{"formula": "(101)-oriented NbAu2Zn3 surface", "sg": "P4/mmm, No. 123", "case": "thickness t = 11.1 Å", "xc": "HISS", "remark": "doubtful: it includes the strain energy of another functional's geometry", "surface energy γ [J/m2]": 1.41}
{"formula": "Mg3Y2Co2", "sg": "Cmmm", "case": "(100) surface, 3.7 Å film", "xc": "HSE06", "remark": "doubtful: it includes the strain energy of another functional's geometry", "surface energy γ [J/m2]": 0.76}
{"formula": "IrP2 (iridium diphosphide)", "sg": "P2_1/c, No. 14", "case": "(010) surface, thickness t = 8.7 Å", "xc": "r²SCAN", "surface energy γ [J/m2]": 1.88}
{"formula": "Ta7Ir6", "sg": "R-3m", "case": "(10-11) surface, 4.5 Å film", "xc": "HSE03", "remark": "doubtful: it includes the strain energy of another functional's geometry", "surface energy γ [J/m2]": 3.01}